Calculated properties

According to r2SCAN+rVV10, Al-doped rutile TiO2 with 4 Al replacing Ti and 2 O vacancies per 8 formula units (energetically preferred among sampled configurations, mechanically free, P1 structure) (remark: not checked against measurements; the rutile cell is probably only metastable) has an average Ti bond length of 1.926 Å, a minimum Ti bond distance d_min of 1.758 Å, a Ti effective coordination number of 5.4, a max. Ti displacement from ideal site of 0.28 Å, an average Al bond length of 1.834 Å and a minimum Al bond distance d_min of 1.752 Å.
According to r2SCAN+rVV10, brookite TiO2 with 4 Al for Ti and 2 O vacancies in 16 formula units (minimum-energy configuration among those examined, no residual stress, sp. gr. P-1) (remark: not checked against measurements; the brookite cell's phonons weren't tested) has an average Ti bond length of 1.919 Å, a Ti effective coordination number of 5.3, an average Al bond length of 1.822 Å and an Al effective coordination number of 4.9.
At the r2SCAN+rVV10 level, (Ba, F)-codoped TiO2 in the α-PbO2 structure (1 Ba_Ti + 2 F_O in 16 f.u.) (energetically preferred among sampled configurations, mechanically free, P1 structure) (remark: not checked against measurements; the α-PbO2-type cell is partly reconstructed; the α-PbO2-type cell's phonons weren't tested) shows an average Ti bond length of 1.925 Å, a Ti effective coordination number of 5.2, an average Ba bond length of 2.598 Å and a Ba effective coordination number of 7.4.
At the r2SCAN+rVV10 level, α-PbO2-type TiO2 with 2 Al for Ti and 1 O vacancy in 12 formula units (one quasi-random cell, stress-free, space group P1) (remark: not checked against measurements; the α-PbO2-type cell's phonons weren't tested) shows an average Ti bond length of 1.932 Å, a Ti effective coordination number of 5.4, an average Al bond length of 1.850 Å and an Al effective coordination number of 4.9.
At the r2SCAN+rVV10 level, rutile TiO2 with 2 Sc for Ti and 1 O vacancy in 8 formula units (lowest arrangement found, (001) film at +2% biaxial strain, space group Imm2) (remark: not checked against measurements) shows an average Ti bond length of 1.921 Å, a minimum Ti bond distance d_min of 1.755 Å, a Ti effective coordination number of 5.1, a max. Ti displacement from ideal site of 0.43 Å, an average Sc bond length of 2.113 Å and a minimum Sc bond distance d_min of 2.077 Å.
According to r2SCAN+rVV10, brookite-type TiO2 in which hafnium replaces 3 of the titanium atoms in 8 formula units (single SQS, zero stress, space group P1) (remark: not checked against measurements; the brookite cell's phonons weren't tested) has an average Ti bond length of 1.953 Å, a Ti effective coordination number of 5.7, an average Hf bond length of 2.064 Å and a Hf effective coordination number of 5.9.
According to r2SCAN+rVV10, a periodic anatase TiO2/ZrO2 (001) heterostructure (alternating 3 and 1 cation planes, zero stress, space group C2) (remark: not checked against measurements; its symmetry isn't settled) has an average Ti bond length of 1.954 Å, a minimum Ti bond distance d_min of 1.870 Å, a Ti effective coordination number of 5.9, a max. Ti displacement from ideal site of 0.17 Å, an average Zr bond length of 2.053 Å and a minimum Zr bond distance d_min of 2.013 Å.
According to r2SCAN+rVV10, anatase TiO2 with 1 Ti replaced by Hf in a supercell of 16 formula units (SG P-4m2, σij = 0) (remark: not checked against measurements) has an average Ti bond length of 1.947 Å, a Ti effective coordination number of 6, an average Hf bond length of 2.040 Å and a Hf effective coordination number of 5.9.